DFT results

Crystal  Space group  System  Functional  Remark  Result
Au4SnSb  P4mm  -  SevenNet-l3i5 (machine-learned potential)  doubtful: it relaxed to a cell whose proportions differ from the given one's by over 8%; without LO-TO splitting  top optical phonon 113 cm⁻¹
Si8Ge3C3Sn2  Pm  at 3 GPa  PET-MAD-S 1.6 (machine-learned potential)  -  volume 17.4 Å³ per atom